Calculated properties

Crystal  Space group  System  Functional  Remark  ²⁹Si isotropic hyperfine coupling constant [MHz]  Axial spin-dipolar term b of the ²⁹Si A-tensor (A∥ = a_iso + 2b) [MHz]
4H-SiC  P63mc  As on Si's site next to Sc on Si's site, 4H polytype, charge +1, spin 1/2, on the hexagonal site of Si and the quasi-cubic site of Si, about Cs symmetry, nucleus: Si with 4 C at 1.86 to 1.88 Å, 1.86 Å from the atom with the most spin, mean of 2 alike  r²SCAN on HSE06 geometries  the isotropic part lacks core polarization  25.5  0.87
beta-Si3N4  P63/m  interstitial Rh, charge +2, spin 1/2, about Ci symmetry, nucleus: Si with 4 N at 1.72 to 1.76 Å, 3.5 Å from the atom with the most spin, mean of 2 alike  PBEsol on HSE06 geometries  the isotropic part lacks core polarization  3.20  -0.36
alpha-quartz SiO2  P3221  Ga on Si's site next to interstitial Li, charge +1, spin 1/2, about C1 symmetry, nucleus: Si with 4 O at 1.60 to 1.64 Å, 3.8 Å from the atom with the most spin  HSE06 hybrid DFT  HSE06, which gave the structure, may spread the hole too far; the isotropic part lacks core polarization  3.79  -0.43
diamond cubic silicon  -  B_Si–Te_Si pair, charge 0, spin 1/2, about Cs symmetry, nucleus: Si with 4 Si at 2.36 Å, 4.5 Å from the atom with the most spin  DD-PBE0 on HSE06 geometries  the cell is far too small for this state; sensitive to the k-mesh; the isotropic part lacks core polarization  -18.9  0.10
zircon-type hafnium silicate  -  Si_Hf–Ti_Hf pair, charge +1, spin 1/2, about C1 symmetry, nucleus: Si with 4 O at 1.56 to 1.68 Å, 1.68 Å from the atom with the most spin  DD-PBE0 on HSE06 geometries  the isotropic part lacks core polarization  27.3  -0.81
zinc-blende SiGe  F-43m  Sn on Ge's site next to a vacancy of Si, an ordered alloy, charge -1, spin 1/2, about Cs symmetry, nucleus: Si with 4 Ge at 2.40 to 2.46 Å, 4.54 Å from the atom with the most spin  PBEsol on HSE06 geometries  sensitive to the k-mesh; the isotropic part lacks core polarization  1.57  0.48